formula & symmetry & functional & result \\
\hline
Zn$_{2}$Cu$_{4}$SiGeS$_{8}$ & Amm2 & MACE-MPA-0 (machine-learned potential) & shear modulus (VRH average) 31.80 GPa; Young's modulus (Voigt–Reuss–Hill average) 83.69 GPa; frequency of the highest optical mode at Γ in the computed cell 450.6 1/cm; alloy formation enthalpy from the I-42m parent compounds Cu$_{2}$ZnGeS$_{4}$ and Cu$_{2}$ZnSiS$_{4}$ 2.321 meV per atom; Poisson's ratio ν$_{H}$ in the Hill approximation 0.316; speed of sound (longitudinal, polycrystalline) 5.370 km s⁻¹ \\
Sn$_{2}$Ag$_{2}$Ba$_{3}$ & C2/m & MACE-MPA-0 (machine-learned potential) & shear modulus (VRH average) 14.27 GPa; Young's modulus (Voigt–Reuss–Hill average) 35.95 GPa; Poisson's ratio ν$_{H}$ in the Hill approximation 0.260; speed of sound (longitudinal, polycrystalline) 2.798 km s⁻¹; transverse elastic wave velocity in the polycrystal 1.594 km s⁻¹; elastic Debye temperature θ$_{D}$ 159.0 K \\
Ga$_{4}$Tl$_{4}$S$_{6}$TeSe & Cm & PET-OMAD-S (machine-learned potential) & shear modulus (VRH average) 17.56 GPa; Young's modulus (Voigt–Reuss–Hill average) 44.29 GPa; frequency of the highest optical mode at Γ in the computed cell 328.1 1/cm; alloy formation enthalpy from the Pm parent compounds Tl$_{2}$Ga$_{2}$S$_{3}$Te and Tl$_{2}$Ga$_{2}$S$_{3}$Se 3.646 meV per atom; Poisson's ratio ν$_{H}$ in the Hill approximation 0.261; speed of sound (longitudinal, polycrystalline) 2.880 km s⁻¹ \\
Ag2AlF5 & Immm & PET-MAD-S 1.6 (machine-learned potential) & shear modulus (VRH average) 22.83 GPa; Young's modulus (Voigt–Reuss–Hill average) 62.09 GPa; Poisson's ratio ν$_{H}$ in the Hill approximation 0.360; speed of sound (longitudinal, polycrystalline) 4.379 km s⁻¹; transverse elastic wave velocity in the polycrystal 2.050 km s⁻¹; elastic Debye temperature θ$_{D}$ 292.9 K \\